First-principles data

According to PET-OMAD-S (machine-learned potential), MoRh2Zn [P4/mmm] has a bulk modulus B0 of 218 GPa. According to PBEsol, the barium vanadium ruthenium oxide BaVRuO6 [P312] (remark: not the ground state) has a bulk modulus B0 of 100 GPa. According to optB88-vdW, MgAg2SiSe4 [I-42m] has a bulk modulus B0 of 53 GPa. According to PBEsol, Y3Au4Ga2 intermetallic [C2/m] has a bulk modulus B0 of 103 GPa. At the PET-OMat-S (machine-learned potential) level, V2Pd intermetallic [P4/nmm] shows a bulk modulus B0 of 173 GPa. At the PBEsol level, Pd4CuSn intermetallic [C2/m] shows a bulk modulus B0 of 179 GPa. According to r²SCAN, the yttrium niobium oxide Y3NbO7 [C2221] has a bulk modulus B0 of 147 GPa. According to MACE-MPA-0 (machine-learned potential), the hafnium tantalum tungsten carbide Hf5TaW2C8 [P2/m] has a bulk modulus B0 of 331 GPa. At the LDA level, ordered GeTe0.75Se0.25 [Pm-3m] shows a bulk modulus B0 of 62 GPa. At the MACE-MPA-0 (machine-learned potential) level, PdIn2 intermetallic [Fddd] shows a bulk modulus B0 of 73 GPa. At the SevenNet-0 (machine-learned potential) level, CrWCo10 [Cm] shows a bulk modulus B0 of 172 GPa. According to PET-OMat-S (machine-learned potential), Fe3Pt2Pd intermetallic [P2/m] has a bulk modulus B0 of 192 GPa. According to PET-MAD-S 1.6 (machine-learned potential), Pd2AuCuSn4 [P-3m1] has a bulk modulus B0 of 90 GPa. According to PBEsol, Ag4Sn intermetallic [I4/m] has a bulk modulus B0 of 105 GPa. According to PBEsol, Mg2Pt5AsP [P4mm] has a bulk modulus B0 of 167 GPa. According to MACE-MPA-0 (machine-learned potential), Au5Ag6Ga intermetallic [Immm] has a bulk modulus B0 of 94 GPa.